First-principles data

When gaseous La(iPr-fmd)3 (name: tris(N,N'-diisopropylformamidinato)lanthanum) is calculated with ωB97X-D3(BJ), the ZPE is 17.693 eV. When the wet-etch step in which aqueous HF<sub>2</sub>⁻ breaks the Al-O bond of the Al<sub>2</sub>O<sub>3</sub> cluster model Al(OH)F(H<sub>2</sub>O)-OAl(OH)<sub>2</sub>(H<sub>2</sub>O) (3 extra explicit H2O, [etchant] = 1 M, incoming ligand coordinates to the metal first) is calculated with ωB97M-V/C-PCM//B3LYP-D4 (remark: this method missed its lab check; includes the metal's uptake of water; the metal may hold too few waters; forms with a further bridge, which can be much lower, were left out), the ΔG(separated reactants → product complex) at 25 °C is -92.9 kJ mol⁻¹. When monoclinic P21/c HfO<sub>2</sub> with 3.12% Ca substitution on the cation sublattice and, on the O sublattice, 1.56% charge-compensating plus 3.12% uncompensated vacancies (fully relaxed Hf<sub>31</sub>CaO<sub>61</sub> supercell, one special quasi-random structure) is calculated with HSE06 on r²SCAN+rVV10 geometries (remark: not checked against measurements), the HOMO offset relative to the polar orthorhombic Pca2_1 phase, with levels aligned at the anions is 1.14 eV and the CBO with respect to the polar Pca21 phase, aligned at the anions is -0.30 eV. When the reaction HBr(g) → HBr(surface, split or whole) on tetragonal SrTiO<sub>3</sub>(001) with TiO<sub>2</sub> termination, initially bare, after uptake of 0.8 HBr/nm² (1.21 nm² surface cell) is calculated with RPBE//r²SCAN+rVV10 (remark: not checked against measurements), the mean energy change of the reaction on going from zero to this coverage is -1.43 eV. When the reaction Al(acac)I2* → Al(acac)I* + I* on Al-terminated NiAl(100) (acac: acetylacetonate) is calculated with rev-vdW-DF2 (remark: this method puts whole depositions too far uphill), the ΔE<sub>r</sub> (each adsorbed species calculated separately) is -0.44 eV. We ran DFT (r2SCAN) on an excess carbon atom in a-Ta<sub>4</sub>N (in one cell, at the highest saddle of the easiest endless path, with nearby atoms Ta 2.00, Ta 2.04, Ta 2.08, Ta 2.11 Å away) (remark: a learned potential made the glass; no mode is imaginary here, as the unstable one also moves the host) and found that its lowest of the three normal-mode frequencies of carbon in a rigid host is 337 cm⁻¹, its rigid-host ν<sub>vib</sub>(C) for the middle of the three modes is 598 cm⁻¹ and its vibrational frequency ν<sub>max</sub> of C (highest of 3 modes, fixed host) is 665 cm⁻¹. When an O atom (bonded to 3 In; 3.74 Å from the defect) at interstitial H (charge +1; as a hydroxyl; nearest metals Ga at 2.5 Å, In at 2.6 Å, In at 2.9 Å, In at 3.0 Å and In at 3.1 Å) in amorphous In-Ga-O with In:Ga = 3:1 is calculated with DFT (r2SCAN) (remark: such values missed their lab check; a learned potential made the glass), the ¹⁷O quadrupole coupling C_Q (eQV_zz/h) is 4.73 MHz and the quadrupole asymmetry parameter η is 0.73. We ran hybrid DFT (HSE06) on Pt on In's site in zinc-blende InP (F-43m) (net spin 3 μB at charge 0 and 2 μB at charge -1) (remark: the spin is unsure) and found that its charge-state transition level (0/1-) referenced to the VBM is 0.81 eV and its charge-state transition level (0/1-) under the CBM is 0.53 eV. When Ca on Al's site next to Sc on Al's site in wurtzite AlN (P63mc) (charge 0, spin 1/2, about C1 symmetry, nucleus: Sc with 5 N at 2.01 to 2.88 Å, part of the defect, 4.0 Å from the atom with the most spin) is calculated with hybrid DFT (HSE06) (remark: not checked against measurements), the eQV_zz/h at the ⁴⁵Sc nucleus is -9.69 MHz and the η is 0.35. We ran rev-vdW-DF2 on the reaction Ru(chd)(CO)3* → Ru(chd)(CO)2* + CO* on Ru(10-15) (chd: 1,3-cyclohexadiene) (remark: this method missed its lab check; the barrier may be far too high, as the path may not begin at the reactant's lowest pose; it probably has a faster way to split) and found that its forward activation barrier from the adsorbed reactant is 0.39 eV. When an Y<sub>Hf</sub> center in HfZrO<sub>4</sub> (Pc) (polar orthorhombic phase, Hf and Zr in alternate (001) planes, charge +1, spin 1, about C1 symmetry, nucleus: Hf with 7 O at 2.01 to 2.20 Å, 2.2 Å from the atom with the most spin) is calculated with DD-PBE0 on HSE06 geometries (remark: a lower, rearranged state exists; the defect's images may have set the spin's place; the isotropic part lacks core polarization), the A<sub>iso</sub>(¹⁷⁷Hf) is -13.9 MHz and the dipolar ¹⁷⁷Hf hyperfine coupling constant T (A∥ = a<sub>iso</sub> + 2T) is -0.37 MHz. When the band of the rock of NH2 bonded to Si (the lower in wavenumber of 2 such; one mode per cell) at the reacting site after the step N-H* + HfCl4 → N-HfCl3* + HCl on amorphous Si3N4 with 4.3 NH2 and 4.3 NH per nm² (1.2 nm² cell) is calculated with r²SCAN+rVV10 (remark: such values missed their lab check in r2SCAN+rVV10; one small patch, and a learned potential made the glass; the product may have lower forms), the harmonic normal-mode frequency is 847 cm⁻¹. When the (Ca<sub>Al</sub>–H<sub>i</sub>) defect complex in sapphire (Al<sub>2</sub>O<sub>3</sub>) (charge-state-specific ground-state geometry) is calculated with DFT (r2SCAN) (remark: not checked against measurements), the charge-state transition level (1+/0) referenced to the VBM is 0.12 eV, the pressure coefficient of the (+1/0) transition level relative to the valence band maximum is 2 meV/GPa and the pressure derivative of the (+1/0) level depth below the conduction-band minimum is 47 meV/GPa. When one impact of a neutral 5 eV F atom on HfO<sub>2</sub>(-111) (monoclinic, fluorinated, 18.3 F/nm²) (impinging along the normal, aimed 0.1 Å from the highest Hf, with the line 0.54 Å from an F atom 1.8 Å over the top and 0.10 Å from an Hf atom in the top level, surface at 0 K) is calculated with RPBE on r²SCAN geometries (remark: not checked against measurements; one trajectory, not a mean), the post-impact energy change, relaxed slab holding the F plus departed species at rest, referenced to the pristine slab plus free projectile is -0.62 eV. When Br atom transfer from adsorbed SiBr<sub>2</sub>I<sub>2</sub> to the Si-terminated Mo<sub>5</sub>Si<sub>3</sub>(110) surface, leaving SiBrI<sub>2</sub>* is calculated with RPBE//rev-vdW-DF2 (remark: not checked against measurements), the ΔE<sub>r</sub> (each adsorbed species calculated separately) is -0.21 eV. When B on C's site next to a vacancy of C in C (Fd-3m) (net spin 2 μB at charge -1 and 1 μB at charge -2) is calculated with DD-r²SCAN (remark: the pair isn't bound at some charges; such barriers missed their lab check, and real ones can be far lower), the Marcus barrier for electron capture in charge state -1 is 1.07 eV. When the aqueous half-reaction [SbOF3(OH)2]²⁻ + 2 H⁺ + 2 e⁻ ⇌ [SbF3(OH)2]²⁻ + H2O is calculated with LC-ωPBE-D3(BJ)/SMD//B3LYP-D4 with no outer waters (remark: the same calculation in ωB97M-V/SMD missed its lab check; the method's mean absolute error on like measurements is 0.44 V), the standard redox potential (vs. SHE) is 0.44 V. When Al/Ru-terminated RuAl(110) with one Ru atom 2.1 Å below the surface replaced by Zn is calculated with RPBE on rescaled rev-vdW-DF2 geometries (remark: the same calculation in rev-vdW-DF2 missed its lab check on pure metals), the E<sub>f</sub>(Zn_Ru) with respect to solid Zn and Ru is 0.32 eV and the segregation energy E<sub>seg</sub> with respect to the same type of site at a depth of 4.2 Å (negative if this site is favoured) is -0.26 eV. We ran HSE06 ΔSCF on an O atom (bonded to 1 H at 0.99 Å, 2 Zn at 2.00 to 2.09 Å and 1 In at 2.21 Å; bonded to the added H; 3.4 Å into the amorphous InGaZnO4 from the interface) at interstitial H (charge +1; 2.5 Å into the amorphous InGaZnO4 from the interface) in a stack of amorphous SiO<sub>2</sub> on an amorphous InGaZnO<sub>4</sub> substrate (remark: atoms' shifts narrowly missed their lab check; one small model of the interface) and found that its O 1s binding energy shift relative to the average inside the defect-free amorphous InGaZnO<sub>4</sub> is 1.69 eV. When SiCl adsorbed on Ni-terminated δ-Ni<sub>2</sub>Si(100) (axes b < a < c) precovered with 15.3 Si per nm² (surface cell area 1.05 nm²) is calculated with rev-vdW-DF2 (remark: this method missed its lab check on clean surfaces; the surface itself rearranges), the formation energy referenced to gas-phase SiH<sub>4</sub>, HCl and H<sub>2</sub> is -1.11 eV and the adsorption energy difference from the bare surface (positive if weaker) is 0.64 eV. When a Fe<sub>Ta</sub> center in hexagonal TaN (P-6m2) (element-rich limits at μ<sub>i</sub> = μ<sub>i</sub>(pure element) or where a vacancy formation energy reaches zero, other compounds neglected) is calculated with RPBE on r²SCAN geometries (remark: not checked against measurements), the solution energy of Fe under Ta-rich conditions, relative to bulk Fe is 2.48 eV and the solution energy of Fe under N-rich conditions, relative to bulk Fe is 0.59 eV. We ran r²SCAN on r²SCAN+rVV10 geometries on a Br atom (bonded to 3 W of the surface; one of 2 alike) of reacted Br2 (split into 2 × Br (on W)) on clean W(110) surface (surface coverage 0.88 nm⁻²) (remark: other products may be lower) and found that its ground-state q<sub>Bader</sub>(Br) is -0.54 e, its Bader charge of Br with the core hole (hole charge included) is -0.07 e and its increase in the adsorbate's Bader electron population with the core hole (an overestimate of the charge transfer) is 0.55. When the reaction O-Ti(NEtMe)3* + H2O → O-Ti(NEtMe)2(OH)* + HNEtMe (co-reactant's ligand exchange; following O-H* + Ti(NEtMe)4 → O-Ti(NEtMe)3* + HNEtMe; the grafted Ti is bonded to one O of the surface) on OH-terminated anatase TiO<sub>2</sub>(001) with 4.7 terminal OH groups per nm² (1.28 nm² surface cell) is calculated with r²SCAN+rVV10 (remark: the starting surface has a lower form), the Ti-O bond length of the newly formed bond in the product is 1.86 Å and the H-O bond length of the newly formed bond in the product is 0.99 Å. We ran HSE06 on r²SCAN geometries on an O atom (bonded to 2 In, 1 Ga and 1 Zn; 2.80 Å from the defect) at an O vacancy (charge 0; the missing O was bonded to 3 In and 1 Zn; nearest metals In at 1.9 Å, Zn at 1.9 Å, In at 2.1 Å, In at 3.2 Å and Zn at 3.5 Å) in non-crystalline In–Ga–Zn oxide with [In]:[Ga]:[Zn] = 3:2:1 (remark: such values missed their lab check; a learned potential made the glass; it may ionize in a larger cell; the sign means little, as η is near 1) and found that its ¹⁷O quadrupole coupling C_Q (eQV_zz/h) is 1.63 MHz. We ran r²SCAN+rVV10 on antipolar orthorhombic (Pbca) ZrO2 with Al on 6.25% of the cation sites and Cl on 3.12% of the anion sites (stress-free, one quasi-random Zr30Al2O62Cl2 cell) and found that its effective coordination number of Al is 4.2, its average bond length of Al is 1.855 Å, its effective coordination number of Zr is 6.6, its average bond length of Zr is 2.148 Å, its effective coordination number of O is 3.3 and its average bond length of O is 2.122 Å. We ran HSEsol on the (Li<sub>Mg</sub>–Na<sub>Mg</sub>) defect complex in rock-salt MgO (charge-state-specific ground-state geometry) (remark: the supercell may bias an open shell's anisotropy; not checked against measurements) and found that its lowest (most negative or least positive) strain derivative of the formation energy among defect orientations, (001) biaxial tension, charge state -1, Fermi level at the valence band maximum is -97 meV/%, its maximum dE_f/dε over defect orientations for biaxial tensile strain in the (001) plane, q = -1, E<sub>F</sub> at the VBM is -77 meV/%, its minimum ∂E<sub>form</sub>/∂ε over orientations, uniaxial tension along [110] with lateral relaxation, charge state -1, Fermi level at E<sub>v</sub> is -66 meV/% and its formation energy change per unit tensile strain under [110] uniaxial stress, highest value over orientations, q = -1, E<sub>F</sub> at the valence band maximum is -12 meV/%. We ran RPBE on r²SCAN geometries on an Ge atom inserted into amorphous Zr<sub>41</sub>Si<sub>11</sub>N<sub>48</sub> (relaxed from the largest voids, site-averaged) (remark: the same calculation in r2SCAN missed its lab check; a learned potential made the glass; an estimate, as the glass settled further at some sites; single hops understate the barrier to diffusion) and found that its dissolution energy at the saddle point of the lowest-barrier hop, relative to bulk Ge is 1.48 eV. When Mo on Si's site at the 30° Shockley partial in cubic Si (Fd-3m) (Burgers vector 1/6⟨112⟩, line along ⟨110⟩, glide plane (111), core structure: glide set, with its core atoms paired along the line, one defect per 15.4 Å of line) is calculated with DFT (r2SCAN) (remark: not checked against measurements), the Fermi level above the bulk VBM at which the defect at the core changes between charge states +1 and 0 is 0.25 eV and the Fermi level above the bulk VBM at which the defect at the core changes between charge states 0 and -1 is 0.48 eV. When randomly placed Cr vacancies in cubic Cr<sub>3</sub>Si (Pm-3n) (starting from ferromagnetic order, with defects on 8% of chromium positions, or 6.2 out of 100 sites in the crystal) is calculated with LDA on PBEsol geometries (remark: from only one cell), the mean absolute local magnetic moment is 0.00 μB and the maximum magnitude of the on-site magnetic moment is 0.03 μB. When a wurtzite Al<sub>0.67</sub>Sc<sub>0.33</sub>N(0001) capacitor with short-circuited Mo(110) electrodes (8 cation planes thick, ordered alloy with zigzag chains of the rarer cation, at +2% biaxial strain, bcc Mo strained to fit the film, abrupt single-domain model) is calculated with RPBE on r²SCAN+rVV10 geometries (remark: not checked against measurements; the electrode is strained by up to 5.7%), the out-of-plane internal field E<sub>int</sub> in the film (positive if parallel to the polarization) is 1.4 MV/cm. When an In atom (with a share of the trapped electrons; neighbours O at 2.19, 2.23, 2.25, 2.36 and 2.62 Å; nearest metal Zn at 2.95 Å; 1.92 Å from the defect) at an O vacancy (charge 0; the missing O was bonded to 1 In and 3 Zn; nearest metals In at 1.9 Å, Zn at 2.0 Å, Zn at 2.3 Å, Zn at 2.4 Å and In at 2.9 Å) in amorphous In-Zn oxide (In:Zn = 1:1) is calculated with LAK on r²SCAN geometries (remark: such values missed their lab check, which had only other elements; a learned potential made the glass; it may ionize in a larger cell), the ¹¹⁵In nuclear quadrupole coupling constant (C_Q) is -116 MHz and the quadrupole asymmetry parameter η is 0.68. We ran r²SCAN ΔSCF on HSE06 geometries on an added O atom (bonded to 2 Si at 1.61 to 1.62 Å with an angle of 160°; 7.9 Å into the Si from the interface) at interstitial O (charge 0; 7.9 Å into the Si from the interface) in a stack of Si(110)–SiO<sub>2</sub> interface (remark: atoms' shifts narrowly missed their lab check; one small model of the interface; includes this model's interface dipole) and found that its O 1s binding energy shift relative to the average inside the defect-free amorphous SiO<sub>2</sub> is -1.69 eV.